compound	symmetry	system	theory	result	lab value
Rb₂AgInCl₆ double perovskite	Fm3̄m	-	HSEsol	magnetic moment per atom 0.0 μ_B/atom	-
NbAs	I41md	-	GGA-PBE	formation energy -0.7 eV/atom	-
CsCuCl$_{2}$	Immm, orthorhombic	no spin	r²SCAN	mass density 3.78 g/cc; cohesive energy (E$_{coh}$) 3.24 eV/atom	-
SrRu$_{2}$As$_{2}$	I4/mmm, tetragonal	-	HSEsol	magnetic moment per atom 0.0 μ_B/atom	-
Ta$_{8}$NiSe	P4/nmm, tetragonal	-	r2SCAN+rVV10	formation energy -0.2 eV/atom	-
MgTiN$_{2}$	P2/c, monoclinic	-	GGA-PBE	magnetic moment per atom 0.0 μ_B/atom	-
MgB4O7	Pmn21	-	r²SCAN	mass density 3.07 g/cc; E$_{compound}$ − E$_{competing}$ phases 83 meV per atom; cohesive energy (E$_{coh}$) 6.47 eV/atom	-
BaAl$_{2}$S$_{4}$	Ama2, orthorhombic	-	r²SCAN	formation energy -1.7 eV/atom	-
LaAcH$_{2}$Cl$_{4}$	Pm, monoclinic	-	HSE06	calculated lowest direct bandgap 5.82 eV; mass density 3.94 g/cc	-
Cs$_{2}$CdS$_{2}$	Ibam, orthorhombic	-	r²SCAN	magnetic moment per atom 0.0 μ_B/atom	-
InN	Pm-3m	-	r²SCAN	magnetic moment per atom 0.1 μ_B/atom	-
defect chalcopyrite CdGa2S4	I-4	-	r2SCAN+rVV10	magnetic moment per atom 0.0 μ_B/atom	-
C$_{2}$H$_{4}$O$_{3}$Se	P$\bar{1}$, triclinic	-	r2SCAN+D4	mass density 2.53 g/cc; E$_{compound}$ − E$_{competing}$ phases 405 meV per atom	-
Cs$_{2}$CuAuO$_{2}$	Fmmm, orthorhombic	-	r²SCAN	formation energy -1.0 eV/atom	-
BaTe	P63/mmc	-	GGA-PBE	magnetic moment per atom 0.0 μ_B/atom	-
ZrRu2	P63/mmc	-	GGA-PBE	rigidity modulus 65 GPa; tensile modulus 178 GPa	-
YNiSi2	Cmcm	-	r²SCAN	rigidity modulus 72.7 GPa; tensile modulus 184 GPa	-
NaMoO$_{3}$	R$\bar{3}$, rhombohedral	double counting: following, kelvin: 600	PBEsol+DMFT at 600 K, paramagnetic	E$_{g}$ (DMFT, paramagnetic) 0.0 eV; largest persistent on-site moment along one axis in the paramagnetic DMFT solution 0.6 Bohr magnetons; maximum DMFT instantaneous local moment √⟨m_z²⟩ 1.66 Bohr magnetons	-
ScMoF$_{6}$	Fm$\bar{3}$m, cubic	-	r²SCAN	K$_{0}$ 102 GPa	-
MnCoSi$_{4}$	P4/mmm, tetragonal	-	r²SCAN	rigidity modulus 135 GPa; tensile modulus 327 GPa	-
CsVF$_{3}$	R$\bar{3}$m, rhombohedral	-	r2SCAN+U	formation energy -3.0 eV/atom	-
GdMgPt	P$\bar{6}$2m, hexagonal	-	GGA-PBE	rigidity modulus 25 GPa; tensile modulus 67 GPa	-
Pb$_{2}$MgTeO$_{6}$	R3, rhombohedral	-	HSE06	calculated VBM–CBM gap 4.1 eV	-
LaAl3	Pm-3m	-	r²SCAN	mass density 4.17 g/cc; cohesive energy (E$_{coh}$) 3.97 eV/atom; D(E$_{F}$) 0.37 per eV per atom	LaAl3 (P63/mmc): density 4.12 g/cm³ (X-ray density)